## Ag2PdPbO4 in No. 119
AM05 results
DOS within ~0.2 eV of E_F: 0.438 states/eV per atom

## MgZn4O5 in I-4m2
r2SCAN results
m_e*: 0.23 m_0

## Nb3MoSe8 in No. 25, biaxially strained by -3% in the (010) plane
rev-vdW-DF2 results
longest Mo bond length in the first coordination shell: 2.548 Å
perpendicular strain ε_⊥ along the (010) normal: 1.889 %

## YGe2 in No. 191
PBEsol results
electronic DOS g(E_F): 0.460 states/eV per atom
Fermi velocity averaged over the Fermi surface: 7.190 10⁵ m/s